Within r2SCAN, a defect pair of a native C interstitial and Ti on the Si site (C(i)–Ti(Si)) in 4H-carborundum (space group P6_3mc) (4H polytype, charge 0, on the Si site with 4 C at 1.88 to 1.89 Å and the C site with 4 Si at 1.89 Å) (remark: such values missed their lab check) is found to have an initial-state C 1s BE shift vs. pristine bulk (one atom, 1.0 Å from defect center) of 0.80 eV, an initial-state C 1s BE shift vs. pristine bulk (one atom, 1.4 Å from defect center) of -0.03 eV, a C 1s ΔBE (initial state, defective minus perfect crystal, 2-atom average at 2.2 Å from the defect center) of -0.57 eV, an initial-state Si 2p BE shift vs. pristine bulk (one atom, 2.7 Å from defect center) of -0.37 eV, an initial-state C 1s BE shift vs. pristine bulk (one atom, 2.8 Å from defect center) of -0.94 eV and a Si 2p ΔBE (initial state, defective minus perfect crystal, 2-atom average at 2.8 Å from the defect center) of -0.03 eV.